an antiparallel bilayer of WS2 on MoS2 in AbA CbC stacking (sites lettered from the bottom, anions in capitals, strained to a common lattice, doped by two symmetric gates, carriers at 300 K, atoms held fixed) was studied in r²SCAN+rVV10 (remark: not checked against measurements), where its electronic free energy relative to AbA BaB stacking with 3×10¹³ holes per cm² equals 16.50 meV per unit cell, its electronic free energy relative to AbA BaB stacking with 1×10¹³ holes per cm² equals 16.40 meV per unit cell, its electronic free energy relative to AbA BaB stacking with 0.3×10¹³ holes per cm² equals 16.32 meV per unit cell, its electronic free energy relative to AbA BaB stacking with no carriers equals 16.28 meV per unit cell, its electronic free energy relative to AbA BaB stacking with 0.3×10¹³ electrons per cm² equals 16.27 meV per unit cell and its electronic free energy relative to AbA BaB stacking with 1×10¹³ electrons per cm² equals 16.24 meV per unit cell.